DFT results

According to r²SCAN+rVV10, the reaction Si-O + H2 → Si-H + H-O of one molecule with one Si-O bond in ZrSiO4 glass (for one 1.61 Å Si–O bond chosen for a low-energy transition state, attacked Si bonded to 4 O, leaving O bonded to 1 Si and 1 Zr with a bond angle of 126°) (remark: a learned potential made the glass) has a zero-point contribution to the precursor-state energy (referenced to the gas-phase molecule and pristine glass) of 0.09 eV. At the r²SCAN+rVV10 level, the reaction W-O + HBr → W-Br + H-O of one molecule with one W-O bond in WO3 glass (at a typical 1.69 Å W–O bond, attacked W bonded to 5 O, leaving O bonded to 1 W) (remark: a learned potential made the glass; its cells are open ones, with large voids) shows a zero-point contribution to the precursor-state energy (referenced to the gas-phase molecule and pristine glass) of 0.03 eV.